* In2Ga3As3S3 (space group Pmm2): r2SCAN+rVV10 maximum M2 (longitudinal acoustic mode) 24.58 10⁻¹⁵ s³/kg, Brillouin figure (n⁷p²/ρv)_max 321 10⁻⁹ m² s/kg, pressure dependence of the mean index of refraction d⟨n⟩/dP -1.35 10⁻³ per GPa, stress-optical constant C_max 36.39 per TPa
* orthorhombic RuB4 (space group #59): r2SCAN r2SCAN resistivity of a square wire of width 8 nm at 300 K, including any spin-orbit correction 36.2 micro-ohm cm, r2SCAN Drude scattering time τ of electrons at 300 K, including any SOC correction 30.6 fs, phonon-limited resistivity at 77 K from the Ziman formula (r2SCAN, including any spin-orbit correction) 0.74 micro-ohm cm, bare plasma frequency from the r2SCAN functional, after any correction for spin-orbit effects 2.57 eV, temperature coefficient of the phonon-limited resistivity at 300 K (r2SCAN, with any spin-orbit correction) 0.554 % per K, maximum-to-minimum directional resistivity ratio from r2SCAN with any spin-orbit coupling correction 3.93
* rhombohedral CsTmS2(10-11) (space group #166): r2SCAN+rVV10 γ_surf 0.61 J/m²
* cubic ThCu4Au (space group #216): r2SCAN theoretical density 12.10 g/cm^3, ΔE vs. competing phases -8 meV atom⁻¹, cohesive energy of the solid 4.44 eV per atom, density of states at the Fermi level 0.51 per eV per atom
* orthorhombic Zr3Bi2Sb(041) (space group #63): r2SCAN+rVV10 γ_surf 1.17 J/m²
* rhombohedral Li2SrMg2 (space group #166): r2SCAN theoretical density 1.85 g/cm^3, ΔE vs. competing phases 48 meV atom⁻¹, cohesive energy of the solid 1.69 eV per atom, density of states at the Fermi level 0.53 per eV per atom
* monoclinic Cu2CdSnSe3S (space group #8): Boltzmann equation in r2SCAN+rVV10 (remark: without scattering by electrons) ratio of the largest to the smallest principal lattice thermal conductivity at 300 K in r2SCAN with van der Waals interactions 1.22, lowest directional κL at 300 K (r2SCAN+vdW) 4.23 W/mK, average lattice thermal conductivity at 300 K from the Boltzmann transport equation with r2SCAN 4.72 W/mK
* CsGa3(SeO3)2F6 (space group P63mc): DD-r2SCANH with spin-orbit coupling calculated bandgap energy 9.13 eV
* monoclinic Cu2MgIn2S5 (space group #8): r2SCAN incompressibility 70 GPa
* orthorhombic Mg5Pd2In4 (space group #55): r2SCAN cell volume per atom 20.2 Å3/atom
* trigonal LaMgNi2Ge2 (space group #164): phonons alone in r2SCAN, at 300 K r2SCAN electron mean free path at 300 K 3.3 nm
* AgCuZnSnTe4 (space group I-4): HSE06 with spin-orbit coupling E_inv (HSE06, negative for inverted bands) 0.41 eV
* orthorhombic Tb2TiO5: r2SCANh (remark: 4f moments left out) net magnetization 0.00 μB per atom
* monoclinic CaBi4S7 (space group #8), temperature: 300: PET-MAD, anharmonic (SCPH), static frequency at 300 K, on a structure that the potential relaxed and DFT didn't lowest static optical phonon frequency at Γ (SCPH, ML potential, 300 K) 17 1/cm
* orthorhombic CdBeSe2 (space group #33): r2SCAN κL along a at 300 K (BTE, r2SCAN) 6.07 W/mK, lattice thermal conductivity along the b axis at 300 K (BTE, r2SCAN) 7.06 W/mK, c-axis κ_lat at 300 K from first-principles Boltzmann transport (r²SCAN) 6.69 W/mK, Λ at κ_cum/κL = 0.5 (r2SCAN phonon BTE, 300 K) 241.0 nm, lattice contribution to the thermal conductivity at 300 K (directional average, single isotope per element, r2SCAN + BTE) 6.75 W/mK, four-phonon contribution to the total scattering rate of heat-carrying phonons at 300 K (BTE, r2SCAN) 10.0 %
* U2Co3Si (space group P63/mmc), (21-30) surface: r2SCAN γ_surf 2.30 J/m²